Calculated properties

Ga<sub>3</sub>Pt<sub>3</sub>Sc [R-3, No. 148], neutral scandium vacancy defect, 28-atom cell, from the pure elements by HSE06 hybrid DFT (remark: doubtful: it includes the strain energy of another functional's geometry) => defect formation enthalpy ΔH<sub>f</sub> 3.35 eV
VCo2Pt [P4/mmm], neutral Co vacancy, 32-atom cell, from the pure elements by r2SCAN meta-GGA (remark: doubtful) => defect formation enthalpy ΔH<sub>f</sub> 1.75 eV
Cd4ZnS4Te [Cm], neutral S vacancy (site 4 of 4), 30-atom cell, from the pure elements by DFT-LDA (remark: doubtful: it includes the strain energy of another functional's geometry) => defect formation enthalpy ΔH<sub>f</sub> 3.53 eV
Ag<sub>4</sub>Au<sub>4</sub>Sn [I4/mmm, No. 139], neutral gold vacancy defect, 27-atom cell, from the pure elements by MS-B86bl (remark: doubtful: it includes the strain energy of another functional's geometry) => defect formation enthalpy ΔH<sub>f</sub> 0.68 eV
Ca<sub>2</sub>I<sub>6</sub>Pb [P-31m, No. 162], neutral hydrogen interstitial, 27-atom cell, from the pure elements by r2SCAN+D3(BJ) => defect formation enthalpy ΔH<sub>f</sub> 2.12 eV
Bi<sub>8</sub>La<sub>4</sub>Zn<sub>3</sub> [Fmm2, No. 42], neutral zinc on the bismuth site (site 2 of 3), 30-atom cell, from the pure elements by DFT (PBEsol) (remark: doubtful) => defect formation enthalpy ΔH<sub>f</sub> 1.37 eV
B<sub>8</sub>ScV<sub>3</sub> [P6/mmm, No. 191], neutral scandium vacancy defect, 48-atom cell, from the pure elements by r2SCAN meta-GGA => defect formation enthalpy ΔH<sub>f</sub> 4.36 eV
Ba<sub>3</sub>MgO [Pm-3m, No. 221], neutral oxygen vacancy defect, 40-atom cell, from the pure elements by BLYP (remark: doubtful: it includes the strain energy of another functional's geometry) => defect formation enthalpy ΔH<sub>f</sub> 6.76 eV
Pd<sub>2</sub>SrZn [C2/m, No. 12], neutral strontium vacancy defect (20-fold site), 36-atom cell, from the pure elements by r2SCAN meta-GGA => defect formation enthalpy ΔH<sub>f</sub> 1.74 eV
As<sub>2</sub>Ni<sub>4</sub>Sc [P4<sub>2</sub>/mnm, No. 136], neutral arsenic vacancy defect, 28-atom cell, from the pure elements by DFT (PBEsol) => defect formation enthalpy ΔH<sub>f</sub> 3.02 eV
Mo<sub>2</sub>Se<sub>8</sub>TiW [Imm2, No. 44], neutral molybdenum vacancy defect, 24-atom cell, from the pure elements by rVV10 => defect formation enthalpy ΔH<sub>f</sub> 4.27 eV
C<sub>5</sub>OTi<sub>6</sub> [C2/m, No. 12], neutral titanium vacancy defect (site 1 of 2), 36-atom cell, from the pure elements by PET-MAD-S 1.6 (machine-learned potential) => defect formation enthalpy ΔH<sub>f</sub> 7.02 eV
Cl<sub>5</sub>FeTl<sub>3</sub> [Fmmm, No. 69], neutral thallium vacancy defect (9-fold site), 36-atom cell, from the pure elements by MS1 (remark: doubtful: it includes the strain energy of another functional's geometry) => defect formation enthalpy ΔH<sub>f</sub> 1.05 eV
HfLaNO<sub>2</sub> [I2<sub>1</sub>2<sub>1</sub>2<sub>1</sub>, No. 24], neutral nitrogen vacancy defect, 30-atom cell, from the pure elements by r2SCAN meta-GGA (remark: doubtful) => defect formation enthalpy ΔH<sub>f</sub> 4.68 eV
As<sub>3</sub>CdCsMg<sub>3</sub> [Pmm2, No. 25], neutral arsenic on the magnesium site (site 1 of 3), 32-atom cell, from the pure elements by DFT (PBEsol) => defect formation enthalpy ΔH<sub>f</sub> 2.15 eV
Sr<sub>5</sub>Zn<sub>6</sub> [Cmmm, No. 65], neutral zinc vacancy defect (site 3 of 3), 33-atom cell, Sr-rich by r2SCAN+SOC (remark: doubtful: it includes the strain energy of another functional's geometry) => defect formation enthalpy ΔH<sub>f</sub> 0.40 eV